Simulation summary

Q: What does HSEsol give for Cs$_{16}$Ag$_8$LaSc$_7$Br$_{48}$ [Fm-3m]?
A: The V/N is 32.9 A^3/atom.